{"compound": "nickel", "space_group": "No. 225", "system": "kink in the close-packed type-B ledge, whose riser is a triangular microfacet, on the (111) surface, from the unreconstructed (9 11 5) vicinal surface, kink spacing 6.1 Å, terrace width 7.1 Å", "method": "LDA on rescaled PBEsol geometries", "remark": "the same calculation in r2SCAN+rVV10 missed its lab check", "kink formation energy Ek [meV]": 240, "estimated mean separation of thermally excited kinks (25 °C, independent-kink approximation) [nm]": 1400, "estimated mean separation of thermally excited kinks (200 °C, independent-kink approximation) [nm]": 44, "estimated mean separation of thermally excited kinks (400 °C, independent-kink approximation) [nm]": 7.9}